Calculated properties

compound, symmetry, system, functional, remark, result
Mo, Im-3m, Mo vacancy, DFT (r2SCAN), -, point-defect relaxation volume from a 108-site supercell calculation -6.0 Å^3; vibrational contribution to the formation entropy 0.8 k_B
the gas-phase dissociative electron attachment e⁻ + IrMeF → IrF + CH3⁻, -, -, PBE0-D3(BJ)//ωB97X-D3(BJ), "not checked against measurements; includes a large, rough spin-orbit shift; a ground state's spin is unsure", 0 K thermochemical threshold energy 2.93 eV
InGaZnO4 in a low-density amorphous state at 5.24 g/cm³, -, "O atom (bonded to 1 In, 1 Ga and 2 Zn at 1.88 to 2.29 Å), melt-quench model no. 8, without defects", r2SCAN with semicore states, "such values missed their lab check; a learned potential made the glass; the sign means little, as η is near 1", electric quadrupole coupling constant C_Q of the O-17 nucleus -1.72 MHz
gaseous ZnMe(GeH3), -, name: (germyl)(methyl)zinc, ωB97X-D3(BJ), -, E_ZPE 1.595 eV
silicon, -, "complex formed by the C interstitial and the H interstitial, charge +1, Cs symmetry, local vibrational mode: the 3rd highest of 7, a bend or wag of H across its bond to C", RPBE at r2SCAN's lattice, -, harmonic wavenumber for a supercell of 64 lattice sites with single-k-point sampling 930 1/cm
"hydroxylated monoclinic HfO2(-111), with 2.3 terminal OH and 2.3 bridging OH per nm²", -, "reaction O-H* + SiCl4 → O-SiCl3* + HCl (first ligand exchange), 1.31 nm² cell", HSE06-D3(BJ)//r2SCAN+rVV10, not checked against measurements, energy of the separated products relative to the separated reactants -1.54 eV; energy change from separated reactants to products still adsorbed on the surface -1.92 eV; desorption energy E_des (gaseous product) 0.39 eV
CH2NH2* → CHNH2* + H* step on the Ni-terminated δ-Ni2Si(100) slab (axes b < a < c), -, -, RPBE//rev-vdW-DF2, -, activation energy (Ea) relative to the adsorbed reactant state 0.90 eV
amorphous TiO2 with 4.1×10¹⁴ OH/cm², -, "reaction C5H13O2Si* + H* → C3H8 + C2H6O2Si* at a full inhibitor layer of trimethoxy(propyl)silane (bound by Si(nPr)(OMe)3 + H* → SiC5H13O2* + CH4O; 2.0 per nm²), in-plane cell area 1.46 nm²", transition-state theory on optB88-vdW//r2SCAN+rVV10, r2SCAN+rVV10 missed its lab check on layers' densities and losses; a higher saddle may lie on the way; one patch of a glass that a learned potential made; other bonds change too; the loss may only thin the layer, "log10(net TOF / s⁻¹) at 150 °C, without competing reactions -10.0; log10(net TOF / s⁻¹) at 250 °C, without competing reactions -5.6; log10(net TOF / s⁻¹) at 350 °C, without competing reactions -2.5; log10(net TOF / s⁻¹) at 450 °C, without competing reactions -0.3"
gas-phase reaction SiH3Me → SiH3 + Me, -, -, a collision-limit estimate on CCSD(T)//PBE0-D3(BJ), not checked against measurements, upper limit of log10 k∞ (k∞ in s⁻¹) at 200 °C -22.2; upper limit of log10 k∞ (k∞ in s⁻¹) at 300 °C -15.2; upper limit of log10 k∞ (k∞ in s⁻¹) at 400 °C -10.2
the gas-phase addition MoO2Cl2 + N2H4 → MoO(NH2NH)(OH)Cl2, -, -, PBE0-D3(BJ)//ωB97X-D3(BJ), not checked against measurements, enthalpy change from reactants to products at 298 K -37.4 kJ mol⁻¹
gas-phase dissociative ionization e⁻ + Ga(OMe)2 → Ga(OMe)⁺ + OCH3 + 2 e⁻, -, -, ωB97M-V//ωB97X-D3(BJ), "not checked against measurements; unsure, as CCSD(T) disagrees", 0 K thermochemical threshold energy 10.30 eV
O vacancy that has trapped two H in amorphous In–Ga oxide of composition In:Ga = 2:1, -, "EF at the conduction band edge, referenced to half the total energies of O2 and H2", DFT (r2SCAN), a learned potential made the glass; not checked against measurements, site-to-site standard deviation of the formation energy in charge state +2 0.39 eV; site-to-site standard deviation of the formation energy in charge state 0 0.14 eV
Si3N4/Al0.25Ga0.75N stack with interfaces on the polar Al0.25Ga0.75N faces, -, N atom (bonded to 1 Si at 1.94 Å and 3 Ga at 1.97 to 2.13 Å; 1.9 Å from the defect's centre; 0.6 Å into the Al0.25Ga0.75N from the interface at the N face (000-1) of Al0.25Ga0.75N) at a Si dangling bond (backed by three N) (charge +1; 0.6 Å into the amorphous Si3N4 from the interface at the N face (000-1) of Al0.25Ga0.75N) in a stack, hybrid DFT (HSE06), one small model of the interface, "q_N (IAO, ground state) -0.89 e"
the aqueous equilibrium [Co(C4H5O6)(H2O)4]⁺ ⇌ [Co(C4H4O6)(H2O)3] + H2O + H⁺, -, "ligand, in any protonation state: L-tartrate", PBE0-D3(BJ)/SMD//B3LYP-D4 with no outer waters and a literature proton hydration energy, the same calculation in ωB97M-V/SMD missed its lab check; the method's mean absolute error on like measurements is 4.1 log units, pKa value at 25 °C 0.9
a free-standing (-111) film of 2 cation layers cut from monoclinic (P21/c) ZrO2, -, with 4 × (O replaced by 2 F) on each face per 44 Å² cell, HSE06 on r2SCAN+rVV10 geometries, not checked against measurements; it may have no barrier to the lower form; only metastable; the k-mesh can miss a band edge, higher of the two faces' vacuum levels minus the valence band edge energy 10.65 eV; IP (surface with the lower vacuum level) 10.57 eV; electron affinity of the surface with the higher vacuum level 4.43 eV; depth of the conduction band minimum below the lower of the two surface vacuum levels 4.35 eV; theoretical Eg (counting any surface states) 6.21 eV
"beta-Si3N4 (0001) surface, 6.0 NH2/nm² + 6.0 NH/nm²", -, "reaction N-H* + Hf(NMe2)4 → N-Hf(NMe2)3* + HNMe2 (first ligand exchange), in-plane supercell area 1.50 nm²", RPBE//r2SCAN+rVV10, r2SCAN+rVV10 missed its lab check on barriers, "Ea from the adsorbed state 1.36 eV; energy of the transition state above the separated reactants 1.95 eV; backward barrier from the adsorbed products 0.39 eV; energetic span δE, max(Ej − Ei) with state j after state i, desorption included 1.95 eV"
nitrogen adatom on copper (100), -, -, r2SCAN+rVV10, -, "shortest distance to an Cu atom at the transition state of the lowest-barrier hop 1.79 Å; saddle-point height over the outermost atom of the clean surface, lowest-energy hopping path -0.14 Å; q_Bader(TS), lowest-barrier hop -1.12 e; absolute Hirshfeld spin moment of the adatom at the saddle point of the easiest hop 0.00 Bohr magnetons"
sublimation 1/2 Ti2(C6H18N4Si)2(NMe2)4(s) → TiC10H30N6Si(g) (C6H18N4Si has SMILES CN(C)[Si]([N-2])(N(C)C)N(C)C), -, 1 formula unit per primitive cell of the P-1 molecular crystal, r2SCAN-D4//rev-vdW-DF2, the same calculation in rev-vdW-DF2 missed its lab check on differences between like compounds, electronic sublimation energy (no vibrational corrections) 307.2 kJ mol⁻¹; ΔH_sub(298 K) 303.1 kJ mol⁻¹
perovskite-type SrTiO3 in which zirconium replaces 1 of the titanium atoms in 4 formula units, -, "(001)-oriented film clamped to a SrVO3 substrate lattice, P4 phase, pseudocubic axes with a ≤ b, monodomain at 0 K and fixed strain", r2SCAN+rVV10 with PBEsol's Born charges and ε∞, "this method missed its lab check; for one orientation of the dopants; the cell is polar, so this may be a frozen ferroelectric's response; omits the quantum motion that keeps real SrTiO3 non-polar", mean zero-frequency dielectric permittivity ε(0) 52.5; static out-of-plane permittivity 41.5; static relative permittivity along the a axis 58.0; static dielectric constant along b 58.0; static permittivity parallel to the c axis 41.5
amorphous SiO2 with 4.1×10¹⁴ OH/cm², -, "reaction O-[C3H9Si]* + RuCpEt(CO)2 → O-Ru(C5H5)(CO)2* + [C3H9Si]Et (RuCpEt(CO)2 = dicarbonyl(cyclopentadienyl)(ethyl)ruthenium) at a full inhibitor layer of (dimethylamino)trimethylsilane (bound by SiMe3(NMe2) + H* → SiC3H9* + C2H7N; 2.8 per nm²), 1.45 nm² slab cell, gas phase at 10 Pa", transition-state theory on r2SCAN+rVV10, "not checked against measurements; from a constrained structure, not a true saddle; one patch of a glass that a learned potential made; the slab has a lower form; with estimated vibrations", "log10(A / s⁻¹) for the reaction from the adsorbed state at 250 °C 12.8; common logarithm of the forward reaction rate coefficient (per second, from the adsorbed state) at 250 °C -24.1"
one Ti atom on unsupported monolayer h-BN with a di-vacancy defect, -, -, r2SCAN+rVV10, not checked against measurements; leaving the opening costs more, barrier to cross the sheet from its landing position 0.63 eV
clean W(110) surface, -, "reaction [C5H4N]* + HfI4 → I* + [C5H4N]HfI3* at a full inhibitor layer of pyridine (bound by pyridine → C5H4N* + ½ H2; 4.7 per nm²), less one molecule per cell,, in-plane cell area 1.48 nm²", optB88-vdW//r2SCAN+rVV10, "not checked against measurements; from a constrained structure, not a true saddle; the top may be a constrained point on the way into the layer", saddle-point energy relative to the isolated reactants 0.15 eV
bare RuAl (110) substrate, -, "O atom (bonded to C and Ti, and to Ru of the surface) of intact adsorbed Ti(OMe)4, adsorbed at a surface density of 1.00 × 10¹⁴ per cm²", RPBE ΔSCF on r2SCAN+rVV10 geometries, not checked against measurements, "core-level O 1s binding-energy shift (relative to O bonded to C and Ti in gaseous Ti(OMe)4, after adding the adsorbate-free surface's work function) -1.06 eV"
Mg-Ti co-doped wurtzite GaN with 16.7% Mg and 16.7% Ti on the cation sites, -, "(0001) thin film under 0% biaxial strain, one quasirandom Ga32Mg8Ti8N48 supercell, monodomain state", DFT-PBEsol, not checked against measurements, "piezoelectric modulus e33 1.14 C/m2; piezoelectric modulus e31 -0.44 C/m2; piezoelectric modulus e15 -0.24 C/m2; e31,f piezoelectric coefficient of a substrate-clamped film -0.89 C/m2"
gas-phase oxidative addition of H2 to Pt(CH2CHCH2)2 to form PtH2(CH2CHCH2)2, -, -, transition-state theory with Eckart tunneling on CCSD(T)//ωB97X-D3(BJ), "the same calculation in ωB97M-V missed its lab check on rates; may be far slower at low pressure; its basis overbinds saddles with such heavy atoms, so the barrier is probably too low", log10(k∞/cm³ molecule⁻¹ s⁻¹) at 100 °C -22.1; log10(k∞/cm³ molecule⁻¹ s⁻¹) at 200 °C -19.9; log10(k∞/cm³ molecule⁻¹ s⁻¹) at 300 °C -18.5; log10(k∞/cm³ molecule⁻¹ s⁻¹) at 400 °C -17.5
gas-phase dissociative electron attachment e⁻ + ZrMe(OMe) → ZrMe + OCH3⁻, -, -, PBE0-D3(BJ)//ωB97X-D3(BJ), not checked against measurements; a ground state's spin is unsure, 0 K thermochemical threshold energy 3.56 eV
"orthorhombic-phase Hf0.5Zr0.5O2 layer contacted on both sides by W(001), with oxygen added at 6.0 atoms nm⁻²", -, "interstitial O (3.0 Å into the electrode from the electrode's outer plane that the polarization points towards; nearest its centre are O at 0.0 Å, W at 2.0 Å and W at 2.0 Å) in a stack", PBEsol on r2SCAN geometries, "atoms' shifts narrowly missed their lab check; one small model of the interface; the stack has a lower, rebuilt form", "defect-induced ΔEB(W 4f) (initial state, averaged over 2 atoms 3.6 Å from the defect center, lower of 2 distinct values there) 0.01 eV; defect-induced initial-state W 4f binding-energy shift for one atom 3.6 Å from the defect center (higher-valued of 2 site types at that distance) 0.05 eV; initial-state W 4f core-level shift (CLS) in binding energy due to the defect for a single atom at 3.7 Å from its centre (lower in value of 2 inequivalent sites there) -0.08 eV; defect-induced initial-state W 4f binding-energy shift for one atom 3.7 Å from the defect center (higher-valued of 2 site types at that distance) 0.02 eV; initial-state W 4f binding energy shift due to the defect, for a single atom 3.9 Å from the defect centre 0.02 eV"
trigonal Ni2Al3, P-3m1, "C at a vacancy trap on the Al sublattice, energetically preferred site on the aluminum sublattice, carbon adjacent to 4 Ni and 1 Al", DFT (r2SCAN), -, lowest of the three local vibrational mode energies of C (host atoms fixed) 24 meV; second-lowest of the three local vibrational mode energies of C (host atoms fixed) 34 meV; energy of the highest of the three local vibrational modes of C in a frozen host lattice 44 meV
amorphous In-Ga-Zn oxide (In:Ga:Zn = 1:3:2), -, "Ga atom (bonded to 4 O; 3.49 Å from the defect) at an O vacancy (charge 0; the missing O was bonded to 3 Ga; nearest metals Ga at 1.4 Å, Ga at 1.6 Å, Ga at 3.3 Å, Zn at 3.3 Å and Zn at 3.3 Å)", DFT (r2SCAN), not checked against measurements; a learned potential made the glass; with the core hole its sign may differ, initial-state gallium 1s core-electron binding energy minus its mean value in the film without defects 0.01 eV; initial-state Ga 1s core-level shift (CLS) from the same atom's binding energy in the pristine structure -0.13 eV
monoclinic HZO, Pc, "La at the Hf position, polar orthorhombic phase, Hf and Zr in alternate (001) planes, charge 0, spin 1/2, about C1 symmetry, nucleus: Hf with 7 O at 2.09 to 2.20 Å, 2.13 Å from the atom with the most spin", DD-PBE0 on HSE06 geometries, "a lower, rearranged state exists; the defect's images may have set the spin's place; the isotropic part lacks core polarization", isotropic component of the ¹⁷⁷Hf hyperfine tensor -15.3 MHz; ¹⁷⁷Hf dipolar HFC A_dip (A∥ = A_iso + 2A_dip) -0.48 MHz
hexagonal cobalt, P6_3/mmc, "H–vacancy complex, FM order, CN(H–Co) = 5, incl. E_f(vacancy), H2(g) reference", RPBE, not checked against measurements, E_sol (no ZPE) 1.81 eV; E_sol (with ZPE) 1.83 eV
gas-phase reaction Cd(NEt2)2 → Cd(NEt2) + NEt2, -, -, a collision-limit estimate on r2SCAN-D4//PBE0-D3(BJ), not checked against measurements, upper limit of log10 k∞ (k∞ in s⁻¹) at 200 °C -2.3; upper limit of log10 k∞ (k∞ in s⁻¹) at 300 °C 1.7; upper limit of log10 k∞ (k∞ in s⁻¹) at 400 °C 4.4